Y5N [R-3m], (11-20) surface, 3.5 Å thick layer by v2-sregTM → E_vac − EF 3.0 eV